DFT results

With GGA-PBEsol, we obtain for ScMnPb (P4/nmm) a stiffness matrix element C11 of 127.6 GPa, a stiffness matrix element C12 of 83.48 GPa, a stiffness matrix element C13 of 53.36 GPa, a stiffness matrix element C33 of 131.3 GPa, a stiffness matrix element C44 of 22.94 GPa and an isotropic Poisson ratio (VRH) of 0.316.

Calculations on C6FI2N3O6 (C2) (at 1 GPa) with r2SCAN+D3(BJ) (remark: doubtful) yield a hole effective mass (harmonic mean over directions) of 4.573 m0.